DFT results

r²SCAN+rVV10 predicts that the reaction Ru(tmm)(CO)3 → Ru(tmm)(CO)2* + CO* (Ru(tmm)(CO)3 = tricarbonyl(trimethylenemethane)ruthenium) at a full inhibitor layer of 1,2,4-triazole (bound by triazole → C2H3N3*; 3.8 per nm²) on bare Ru(0001) (1.57 nm² cell) (remark: not checked against measurements; the inhibitors move aside, over an unknown barrier) has a final-state energy with products adsorbed, relative to reactants at infinite separation of -1.19 eV. a collision-limit estimate on ωB97M-V//PBE0-D3(BJ) predicts that the gas-phase reaction BH2(NEtMe) → BH(NEtMe) + H (remark: not checked against measurements) has a common logarithm of an upper bound on the high-pressure-limit rate constant in s⁻¹ at 200 °C of -32.8, a common logarithm of an upper bound on the high-pressure-limit rate constant in s⁻¹ at 300 °C of -24.1 and a common logarithm of an upper bound on the high-pressure-limit rate constant in s⁻¹ at 400 °C of -18.0.